First-principles data

With r2SCAN meta-GGA, we obtain for Cu4Au5Pd (Cmmm) a density of states within about 0.2 eV of the Fermi level of 0.260 states/eV per atom, a shear modulus (Hill average) of 40.08 GPa, a Young's modulus (Hill average) of 110.9 GPa, a Poisson's ratio (Hill average) of 0.384, a longitudinal speed of sound in a polycrystal of 3.757 km/s and a transverse speed of sound in a polycrystal of 1.633 km/s.
With SevenNet-0 (machine-learned potential), we obtain for Cr4N3 (I4/mmm) (remark: without LO-TO splitting) a top optical phonon of 529 cm⁻¹.
Calculations on Ru2CaBaO6 (Pmn2_1) with MGGAC yield a computed band gap of 0.00 eV.
With DFT-LDA, we obtain for GaNbHfC (Pm) a computed band gap of 0.00 eV.
Calculations on TaCoNi2Al4 (P4/mmm) with DFT-LDA yield a net moment of 0.07 μB per atom.
With HSE06 hybrid DFT, we obtain for Al3Cu6NbTi2 (P4/mmm) ((001) plane strained biaxially by -1.5%) a volume of 13.8 Å³ per atom.
Calculations on SrSi4O9 (P-6c2) with GGA-PBEsol (remark: without LO-TO splitting) yield a top optical phonon of 1146 cm⁻¹.
With r2SCAN meta-GGA, we obtain for Ga2InTeSe2 (P3m1) a computed smallest direct gap of 0.623 eV.